Compound	Space group	System	Method	Remark	Isotropic ²⁷Al hyperfine coupling a [MHz]	Axial ²⁷Al hyperfine coupling b (A∥ = a + 2b) [MHz]
wurtzite AlN	P63mc	Y on Al's site next to Zr on Al's site, charge -1, spin 1, about Cs symmetry, nucleus: Al with 4 N at 1.80 to 1.92 Å, 3.23 Å from the atom with the most spin, mean of 2 alike	r²SCAN on HSE06 geometries	sensitive to the k-mesh; the isotropic part lacks core polarization	10.3	0.65